{"compound": "B impurity in a Σ13 [001](510) symmetric tilt boundary of BCC Mo", "system": "solute in interstitial positions, 3.95 per nm² of boundary area", "method": "PBEsol + Landauer transport", "remark": "the same calculation in r2SCAN missed its lab check on pure metals' clean boundaries; may not be converged", "specific resistance added to the clean boundary's [fΩ m²]": 0.093, "specific resistance [fΩ m²]": 0.653, "mean electron reflection probability [%]": 45.4, "Landauer conductance per area [×10¹⁵ S/m²]": 0.6949}
{"compound": "C at the asymmetric 52.2° grain boundary (3 -4 0)/(2 -11 10) (Σ75) in fcc Rh", "system": "lowest arrangement found, 3.69 solute atoms per nm²", "method": "r²SCAN + Landauer transport", "remark": "this method missed its lab check on pure metals' clean boundaries", "specific resistance added to the clean boundary's [fΩ m²]": 0.062, "specific resistance [fΩ m²]": 0.476, "mean electron reflection probability (incident from the (3 -4 0) grain) [%]": 52.8, "mean electron reflection probability (incident from the (2 -11 10) grain) [%]": 52.3, "Landauer conductance per area [×10¹⁵ S/m²]": 1.104}
{"compound": "S on the Ti sublattice at the (113) twin in C54 TiSi₂", "system": "2.79 solutes/nm², a < b < c setting", "method": "PBEsol + Landauer transport", "remark": "the same calculation in r2SCAN missed its lab check on pure metals' clean boundaries; may not be converged", "specific resistance added to the clean boundary's [fΩ m²]": 1.12, "specific resistance [fΩ m²]": 2.78, "mean electron reflection probability [%]": 62.5, "Landauer conductance per area [×10¹⁵ S/m²]": 0.2250}
{"compound": "Mg at the Σ7 (21-30)[0001] STGB in hcp Ru", "system": "taking the place of ruthenium atoms, 3.28 solute atoms per square nanometre", "method": "r²SCAN + Landauer transport", "remark": "this method missed its lab check on pure metals' clean boundaries; may not be converged", "specific resistance added to the clean boundary's [fΩ m²]": 0.269, "specific resistance [fΩ m²]": 0.845, "mean electron reflection probability [%]": 55.3, "Landauer conductance per area [×10¹⁵ S/m²]": 0.6545}
{"compound": "substitutional Zn on the Ru site at the Σ5(310)[001] symmetric tilt grain boundary of CsCl-type RuAl", "system": "3.55 at/nm² of solute", "method": "PBEsol + Landauer transport", "remark": "the same calculation in r2SCAN missed its lab check on pure metals' clean boundaries; may not be converged", "specific resistance added to the clean boundary's [fΩ m²]": -0.15, "specific resistance [fΩ m²]": 2.09, "mean electron reflection probability [%]": 73.3, "Landauer conductance per area [×10¹⁵ S/m²]": 0.3506}
{"compound": "P substituting for Sc at the Σ5 (210)[001] symmetric tilt grain boundary in L12 Al3Sc", "system": "0.89 solute atoms per nm²", "method": "r²SCAN + Landauer transport", "remark": "this method missed its lab check on pure metals' clean boundaries; may not be converged", "specific resistance added to the clean boundary's [fΩ m²]": 0.42, "specific resistance [fΩ m²]": 1.95, "mean electron reflection probability [%]": 52.9, "Landauer conductance per area [×10¹⁵ S/m²]": 0.2710}
{"compound": "fcc Cu Σ7(321)[-111] symmetric tilt GB with O solute", "system": "solute in interstitial positions, 4.18 per nm² of boundary area", "method": "LAK + Landauer transport", "remark": "the same calculation in r2SCAN missed its lab check on pure metals' clean boundaries; the solute changed the boundary's structure; may not be converged", "specific resistance added to the clean boundary's [fΩ m²]": 0.537, "specific resistance [fΩ m²]": 0.699, "mean electron reflection probability [%]": 44.4, "Landauer conductance per area [×10¹⁵ S/m²]": 0.6343}
{"compound": "C at the Σ3 (111) symmetric tilt boundary about [1-10] in bcc W", "system": "solute in interstitial positions, 1.44 per nm² of boundary area", "method": "PBEsol with spin–orbit coupling + Landauer transport", "remark": "the same calculation in r2SCAN missed its lab check on pure metals' clean boundaries; may not be converged", "specific resistance added to the clean boundary's [fΩ m²]": -0.080, "specific resistance [fΩ m²]": 1.37, "mean electron reflection probability [%]": 51.9, "Landauer conductance per area [×10¹⁵ S/m²]": 0.3799}
{"compound": "interstitial C at the Σ17 (1 -5 5)/(-7 -1 1) asymmetric grain boundary (61.9°) in fluorite CoSi₂", "system": "107 sites prescreened with a machine-learned potential, this one at rank 3 from the most stable, 0.99 solute atoms per square nanometre", "method": "PBEsol + Landauer transport", "remark": "the same calculation in r2SCAN missed its lab check on pure metals' clean boundaries; may depend on the cell's size; may not be converged", "specific resistance added to the clean boundary's [fΩ m²]": 0.080, "specific resistance [fΩ m²]": 2.94, "mean electron reflection probability (incident from the (1 -5 5) grain) [%]": 70.4, "mean electron reflection probability (incident from the (-7 -1 1) grain) [%]": 70.2, "Landauer conductance per area [×10¹⁵ S/m²]": 0.2388}
{"compound": "Ta at the Σ11 (113)[1-10] STGB of Ir (fcc)", "system": "taking the place of iridium atoms, 8.16 solute atoms per square nanometre", "method": "PBEsol + Landauer transport", "remark": "the same calculation in r2SCAN missed its lab check on pure metals' clean boundaries; may not be converged", "specific resistance added to the clean boundary's [fΩ m²]": 0.619, "specific resistance [fΩ m²]": 0.898, "mean electron reflection probability [%]": 64.7, "Landauer conductance per area [×10¹⁵ S/m²]": 0.7209}
{"compound": "substitutional Ni on the Al site at the Σ5(210)[001] symmetric tilt grain boundary of CsCl-type NiAl", "system": "2.73 at/nm² of solute", "method": "r²SCAN + Landauer transport", "remark": "this method missed its lab check on pure metals' clean boundaries; may not be converged", "specific resistance added to the clean boundary's [fΩ m²]": 0.172, "specific resistance [fΩ m²]": 0.989, "mean electron reflection probability [%]": 50.2, "Landauer conductance per area [×10¹⁵ S/m²]": 0.5070}
{"compound": "O at an interstitial site of the asymmetric 104° (2 -3 5)/(-1 0 -1) grain boundary in NiSi with the MnP structure", "system": "156 sites prescreened with a machine-learned potential, this one at rank 141 from the most stable, 0.79 solute atoms per square nanometre", "method": "r²SCAN + Landauer transport", "remark": "this method missed its lab check on pure metals' clean boundaries; may depend on the cell's size; may not be converged", "specific resistance added to the clean boundary's [fΩ m²]": 0.050, "specific resistance [fΩ m²]": 1.98, "mean electron reflection probability (incident from the (2 -3 5) grain) [%]": 52.6, "mean electron reflection probability (incident from the (-1 0 -1) grain) [%]": 56.1, "Landauer conductance per area [×10¹⁵ S/m²]": 0.2739}